Task: estimate the harmonic phonons in HSE06 (as a correction to r2SCAN's) result for Cd3SrO4 (Cmmm).
Answer: HSE06 rms displacement of Sr along one axis at 298 K 0.074 Å and HSE06 Sr-projected mean phonon frequency 164 cm^-1